{"compound": "Ir2PtNiSi4", "space_group": "Pm", "method": "r²SCAN", "atomic volume [Å³ per atom]": 14}
{"compound": "GaAl5", "space_group": "C2/m", "method": "GGA-PBEsol", "atomic volume [Å³ per atom]": 16}
{"compound": "ordered Ga₀.₇₅Al₀.₂₅P", "space_group": "Cm", "system": "(010)-plane biaxial strain: +1%", "method": "GFN1-xTB (tight binding)", "atomic volume [Å³ per atom]": 23}
{"compound": "In₂AlAs₃", "space_group": "P3̄m1", "method": "GGA-PBE", "atomic volume [Å³ per atom]": 22}
{"compound": "LuAlO₃", "space_group": "R3m", "system": "(0001)-plane biaxial strain: -1%", "method": "PET-OMat-S (machine-learned potential)", "atomic volume [Å³ per atom]": 11}
{"compound": "Lu₂ScAl₉", "space_group": "P3̄m1", "method": "GGA-PBE", "atomic volume [Å³ per atom]": 18}
{"compound": "kesterite Ag₂ZnSiSe₄", "method": "MACE-MPA-0 (machine-learned potential)", "atomic volume [Å³ per atom]": 25}
{"compound": "Mg₄VN₄", "space_group": "P4̄3m", "system": "(110)-plane biaxial strain: -1.2%", "method": "PET-OMat-S (machine-learned potential)", "atomic volume [Å³ per atom]": 12}
{"compound": "KLi₂AuO₂", "space_group": "I4mm", "system": "+1.5% [110] uniaxial strain", "method": "SevenNet-0 (machine-learned potential)", "atomic volume [Å³ per atom]": 15}
{"compound": "NaZn₂", "space_group": "Fd3̄m", "system": "at 2.5 GPa", "method": "PET-OMat-S (machine-learned potential)", "atomic volume [Å³ per atom]": 18}
{"compound": "Mo₅Ag", "space_group": "P2/m", "system": "-1% [001] uniaxial strain", "method": "MACE-MPA-0 (machine-learned potential)", "atomic volume [Å³ per atom]": 16}
{"compound": "BaFe₂HfO₆", "space_group": "P4/mmm", "method": "GGA-PBE", "atomic volume [Å³ per atom]": 11}